amorphous Al2O3 film surface with an areal OH density of 7.2/nm², reaction [C6H13S]* + MoO2Cl2 → Cl* + [C6H13S]MoO2Cl at a full inhibitor layer of hexanethiol (bound by HexSH + OH* → C6H13S* + H2O; 4.5 per nm²), less one molecule per cell,, 1.11 nm² periodic slab, gas held at 10 Pa by transition-state theory on r2SCAN+rVV10 (remark: not checked against measurements; from a constrained structure, not a true saddle; one patch of a glass that a learned potential made; the products lie above the transition state; the separated products may be too high; the slab has a lower form; the top may be a constrained point on the way into the layer; with estimated vibrations) -> log10 of the net rate per site in s⁻¹, ignoring competing reactions (250 °C) -2.0, log10 of the net rate per site in s⁻¹, ignoring competing reactions (400 °C) -1.6, log10 of the net rate per site in s⁻¹, ignoring competing reactions (550 °C) -1.3
bare Ru(0001), reaction [C4H10O3P]H* + Ru(EtCp)2 → [C4H10O3P]Ru(EtCp)* + EtCpH (Ru(EtCp)2 = bis(ethylcyclopentadienyl)ruthenium) at a full inhibitor layer of butylphosphonic acid (bound by BuPO3H2 → PC4H10O3* + ½ H2; 5.7 per nm²), 1.57 nm² cell, gas at 10 Pa by transition-state theory on r2SCAN+rVV10 (remark: not checked against measurements; from a constrained structure, not a true saddle; the final products' energy is unknown; the reference layer relaxed to a lower form; with estimated vibrations) -> log10 of the net rate per site in s⁻¹, ignoring competing reactions (150 °C) -80.8, log10 of the net rate per site in s⁻¹, ignoring competing reactions (250 °C) -65.7, log10 of the net rate per site in s⁻¹, ignoring competing reactions (350 °C) -55.4
bare molybdenum(110), reaction Mo(NtBu)2(NMe2)2 → Mo(NtBu)2(NMe2)* + NMe2* (Mo(NtBu)2(NMe2)2 = bis(tert-butylimido)bis(dimethylamido)molybdenum) at a full inhibitor layer of aniline (bound by aniline → C6H6N* + ½ H2; 2.6 per nm²), 1.54 nm² periodic slab, gas held at 10 Pa by transition-state theory on optB88-vdW//r2SCAN+rVV10 (remark: not checked against measurements; from a constrained structure, not a true saddle; the final products' energy is unknown; with estimated vibrations) -> log10 of the net rate per site in s⁻¹, ignoring competing reactions (150 °C) -33.4, log10 of the net rate per site in s⁻¹, ignoring competing reactions (250 °C) -28.5, log10 of the net rate per site in s⁻¹, ignoring competing reactions (350 °C) -25.1
bare TiN(100), reaction Mo(cht)(CO)3 → MoC10H8O3* (in which its C bonds to the surface's N; Mo(cht)(CO)3 = tricarbonyl(cycloheptatriene)molybdenum), 1.16 nm² cell, gas at 10 Pa by transition-state theory on r2SCAN+rVV10 (remark: this method missed its lab check on sticking probabilities; the adsorbed molecule has a nearly broken bond; the product can fall back, so it assumes a further step that takes 1 s; with estimated vibrations) -> log10 of the net rate per site in s⁻¹, ignoring competing reactions (150 °C) -7.1, log10 of the net rate per site in s⁻¹, ignoring competing reactions (250 °C) -5.7, log10 of the net rate per site in s⁻¹, ignoring competing reactions (350 °C) -4.7, log10 of the net rate per site in s⁻¹, ignoring competing reactions (450 °C) -4.1
amorphous SiO2 film surface with an areal OH density of 4.1/nm², reaction pyrrole → NC4H4* + H* (by N-H scission, opening one of the surface's Si-O bonds), 1.45 nm² periodic slab, gas held at 10 Pa by transition-state theory on optB88-vdW//r2SCAN+rVV10 (remark: r2SCAN+rVV10 missed its lab check on sticking probabilities; one patch of a glass that a learned potential made; the adsorbed and transition states count from slightly different forms of the surface; the product can fall back, so it assumes a further step that takes 1 s; the slab has a lower form; with estimated vibrations) -> log10 of the net rate per site in s⁻¹, ignoring competing reactions (150 °C) -14.4, log10 of the net rate per site in s⁻¹, ignoring competing reactions (250 °C) -12.8, log10 of the net rate per site in s⁻¹, ignoring competing reactions (350 °C) -13.0, log10 of the net rate per site in s⁻¹, ignoring competing reactions (450 °C) -13.1
bare copper(111), reaction EtOH → OEt* + H* (by O-H scission; EtOH = ethanol), 0.88 nm² periodic slab, gas held at 10 Pa by transition-state theory on rev-vdW-DF2//r2SCAN+rVV10 (remark: this method missed its lab check on sticking probabilities; assumes that the H is carried off) -> log10 of the net rate per site in s⁻¹, ignoring competing reactions (150 °C) -5.8, log10 of the net rate per site in s⁻¹, ignoring competing reactions (250 °C) -4.4, log10 of the net rate per site in s⁻¹, ignoring competing reactions (350 °C) -3.5, log10 of the net rate per site in s⁻¹, ignoring competing reactions (450 °C) -2.8
amorphous Si3N4 with 4.3 NH2 and 4.3 NH per nm², reaction N-H* + Ru(tmm)(CO)3 → N-Ru(CO)3(tmm·H)* (Ru(tmm)(CO)3 = tricarbonyl(trimethylenemethane)ruthenium) at a full inhibitor layer of HCOOH (bound by HCOOH + NH2* → CHO2* + NH3; 4.3 per nm²), less one molecule per cell,, 1.16 nm² cell, gas at 10 Pa by transition-state theory on HSE06-D3(BJ)//r2SCAN+rVV10 (remark: not checked against measurements; from a constrained structure, not a true saddle; its edge-sharing tetrahedra may be unusually reactive; one patch of a glass that a learned potential made; the product can fall back, so it assumes a further step that takes 1 s; the slab has a lower form; the true top may be higher; with estimated vibrations) -> log10 of the net rate per site in s⁻¹, ignoring competing reactions (150 °C) -12.9, log10 of the net rate per site in s⁻¹, ignoring competing reactions (250 °C) -13.0, log10 of the net rate per site in s⁻¹, ignoring competing reactions (350 °C) -13.1
bare tungsten(110), reaction Zr(NMe2)4 → Zr(NMe2)3* + NMe2* (Zr(NMe2)4 = tetrakis(dimethylamido)zirconium) at a full inhibitor layer of (dimethylamino)trimethylsilane (bound by SiMe3(NMe2) → SiC5H14N* + ½ H2; 2.0 per nm²), 1.48 nm² periodic slab, gas held at 10 Pa by transition-state theory on optB88-vdW//r2SCAN+rVV10 (remark: not checked against measurements; other bonds change too; the inhibitors move aside, over an unknown barrier; the product can fall back, so it assumes a further step that takes 1 s; with estimated vibrations) -> log10 of the net rate per site in s⁻¹, ignoring competing reactions (150 °C) -19.3, log10 of the net rate per site in s⁻¹, ignoring competing reactions (250 °C) -19.6, log10 of the net rate per site in s⁻¹, ignoring competing reactions (350 °C) -19.7
amorphous HfO2 with 6.7 OH per nm², reaction O-[C3H9Si]* + Hf(MeCp)2Me2 → O-Hf(MeCp)2Me* + [C3H9Si]Me (Hf(MeCp)2Me2 = dimethylbis(methylcyclopentadienyl)hafnium) at a full inhibitor layer of (dimethylamino)trimethylsilane (bound by SiMe3(NMe2) + H* → SiC3H9* + C2H7N; 2.5 per nm²), less one molecule per cell,, 1.19 nm² cell, gas at 10 Pa by transition-state theory on ωB97M-V//r2SCAN+rVV10 (remark: not checked against measurements; a higher saddle may lie on the way; an unconfirmed saddle; one patch of a glass that a learned potential made; with estimated vibrations) -> log10 of the net rate per site in s⁻¹, ignoring competing reactions (150 °C) -29.3, log10 of the net rate per site in s⁻¹, ignoring competing reactions (250 °C) -24.2, log10 of the net rate per site in s⁻¹, ignoring competing reactions (350 °C) -20.8
bare (001) face of TiSi2 in the C54 structure (Strukturbericht notation), reaction Ru(cymene)(chd) → C16H21Ru* + H* (by C-H scission; Ru(cymene)(chd) = (1,3-cyclohexadiene)(p-cymene)ruthenium), 1.57 nm² periodic slab, gas held at 10 Pa by transition-state theory on r2SCAN+rVV10 (remark: this method missed its lab check on sticking probabilities; a higher saddle may lie on the way; assumes that the H is carried off; the adsorbed molecule has a nearly broken bond; the slab has a lower form) -> log10 of the net rate per site in s⁻¹, ignoring competing reactions (150 °C) 4.2, log10 of the net rate per site in s⁻¹, ignoring competing reactions (250 °C) 4.1, log10 of the net rate per site in s⁻¹, ignoring competing reactions (350 °C) 4.1, log10 of the net rate per site in s⁻¹, ignoring competing reactions (450 °C) 4.0
amorphous TiO2 film surface with an areal OH density of 4.1/nm², reaction [C4H9S]* + Ti(NMe2)4 → NMe2* + [C4H9S]Ti(NMe2)3 (Ti(NMe2)4 = tetrakis(dimethylamido)titanium) at a full inhibitor layer of butanethiol (bound by BuSH + OH* → C4H9S* + H2O; 2.7 per nm²), 1.46 nm² periodic slab, gas held at 10 Pa by transition-state theory on optB88-vdW//r2SCAN+rVV10 (remark: not checked against measurements; in the adsorbed product the ligand only bridges to the surface; no saddle was found; one patch of a glass that a learned potential made; the products lie above the transition state; with estimated vibrations) -> log10 of the net rate per site in s⁻¹, ignoring competing reactions (150 °C) -0.6, log10 of the net rate per site in s⁻¹, ignoring competing reactions (250 °C) 0.2, log10 of the net rate per site in s⁻¹, ignoring competing reactions (350 °C) 0.7